First-principles data

## interstitial H in amorphous InGaZnO4 of low density (5.53 g/cm³), mean over sites
HSE06 (relaxed in HSE06) results
remark: a learned potential made the glass; not checked against measurements; leaves out levels buried in the valence band, so may be too shallow; some of its traps are shallow in r2SCAN, and may ionise in a larger cell
filled Kohn-Sham defect level relative to the conduction band minimum (charge -1, as a hydroxyl beside two trapped electrons): -1.12 eV